First-principles data

Crystal	Space group	Case	experiment	Theory	Calculated VBM–CBM gap [eV]
InGa2Te2Se	Cm	-1.5% biaxial strain in the (001) plane	-	r2SCAN+D3(BJ)	1.33
MgCd2SSe2	Cmc21	-	-	vdW-DF2	1.08
ordered AlP0.5As0.5	No. 26	-	-	HSE06 hybrid DFT	2.39
CuAu-I ordered InGaAs2	P-4m2	+1% uniaxial strain along [001]	Ga0.5In0.5As (alloy): band gap 0.8 eV (polycrystal, 100 K, direct, n = 5e16 to 2.5e18 cm-3, photoconductivity)	DFT (PBEsol)	0.00
InCaSI	No. 160	-	-	HSE06 hybrid DFT	2.40
lead disulfide	No. 227	-	-	DD-RSH-CAM	1.38
chernovite (yttrium orthoarsenate)	-	-	-	evGW0@r2SCAN	7.17
ordered Mg0.5Cd0.5S	No. 115	-2.4% biaxial strain in the (001) plane	-	mBEEF	2.96
ZrHf2S6	No. 162	-	-	HSE06+D3(BJ)	1.77
Au2KRbSeS	No. 38	+1% biaxial strain in the (001) plane, other dimensions held	-	TPSSh	2.67
Li6KAsO6	No. 166	-	-	HSE03	4.55
Cu2Ta3	No. 139	at 4 GPa	-	HSEsol	0.00
TaZr2C3	No. 71	-	-	HISS	0.00
ordered WSe1.25Te0.75	No. 156	+3% uniaxial strain along [1-100]	-	r2SCAN0	1.46
NbReMo2Se8	Pmm2	+1.5% biaxial strain in the (010) plane	-	HSE06 hybrid DFT	0.00
Al5P2AsSb2	No. 160	-	-	r2SCAN+SOC	0.47